First-principles data

At the rev-vdW-DF2 level, dissociation of adsorbed SiHCl3 into SiHCl2* and Cl* on Si-terminated CoSi2(111) bearing 1.8 PF3 per nm² (1.12 nm² cell) shows a Si-Cl bond length in the transition state (breaking bond) of 2.31 Å, a magnitude of the TS imaginary frequency with the slab atoms held fixed of 171 cm^-1, a net adsorbate charge at the transition state from Bader analysis of -0.29 e and a ΔE_ZPE‡ for the forward reaction of -0.03 eV.
At the PBEsol on r²SCAN+rVV10 geometries level, a free-standing (101) film of 5 cation layers cut from tetragonal (P42/nmc) Hf0.5Zr0.5O2 (indexed on a 3.6 × 3.6 × 5.2 Å cell, Hf and Zr in alternate planes, with 3 HCl taken up on each face per 45 Å² cell) (remark: not checked against measurements; the bare film is only metastable; it may have no barrier to the lower form; only metastable) shows an average adsorption energy E_ads per HCl molecule, referenced to the clean slab (negative if favourable) of -1.292 eV.
According to r²SCAN on r²SCAN+rVV10 geometries, a C atom (in a molecule with no bond to the surface; bonded to N and 3 C; one of 2 alike) of intact adsorbed W(NtBu)2(NMe2)2 on α-cristobalite SiO2(101) with 4.9 single silanols per nm² (coverage 0.61 per nm²) has a Bader charge on C in the ground state of 0.44 e, a C Bader charge (core-hole state, incl. hole charge) of -0.68 e, a gain in QTAIM electron population of the adsorbate due to the core hole (exaggerates the charge transfer) of 0.05 and a full span of initial-state C 1s XPS shifts within the set of like atoms (highest − lowest) of 0.26 eV.
At the r²SCAN + one-dimensional multiphonon theory with HSE06 coupling level, Bi on Si's site next to Sb on Si's site in diamond cubic Si in Fd-3m (net spin 1 μB at charge +1 and 0 μB at charge 0) (remark: it has rearranged away from the named sites; the pair isn't bound at some charges; one vibration describes it poorly; from an extrapolated curve; near or past the s-wave limit, so it only shows fast capture; such values missed their lab check badly, and real capture can be far faster) shows a direct multiphonon-emission cross section for conduction-band electron capture at 300 K, q = +1 of 4.1e-12 cm².
According to rev-vdW-DF2, atomic hydrogen bound to Ir(111) in the presence of 1.2 preadsorbed Cp ligands per nm² (1.61 nm² cell) (remark: this method missed its lab check on clean surfaces) has a formation energy E_f with respect to gaseous H2 of -0.47 eV.
At the HSE06 on r²SCAN geometries level, a Ga atom (bonded to 4 O; 3.48 Å from the defect) at an O vacancy (charge +2; the missing O was bonded to 3 Ga; nearest metals Ga at 1.8 Å, Ga at 2.0 Å, Ga at 2.3 Å, Ga at 2.5 Å and Ga at 3.2 Å) in amorphous In-Ga oxide (In:Ga = 1:5) (remark: such values missed their lab check; a learned potential made the glass; includes a lasting rearrangement of the glass) shows a nuclear quadrupole coupling constant C_Q of ⁷¹Ga of 22.3 MHz.
According to DFT-r2SCAN, Ca on Al's site next to Y on Al's site in α-Al2O3 in R-3c (in its lowest form at each charge) (remark: the supercell may bias an open shell's anisotropy; not checked against measurements) has a biaxial strain coefficient of the formation energy, (001) plane, tensile strain positive, charge state q = 0 of -786 meV/%, a strain sensitivity of the defect formation energy under [100] uniaxial tensile stress, signed minimum over orientations (q = 0) of -311 meV/% and a rate of change of the formation energy with uniaxial-stress tensile strain along [100], q = 0, highest value over orientations of -257 meV/%.
At the RPBE-D3//r²SCAN+rVV10 level, acetic acid adsorbed on amorphous Ta2O5 with 4.7 OH per nm² (coverage 0.79 per nm², intact) (remark: not checked against measurements; one small patch, and a learned potential made the glass; the surface is metastable, as it has a lower form; at best metastable, as a reacted form is lower in r2SCAN+rVV10) shows an adsorption energy (negative if bound) of -0.99 eV.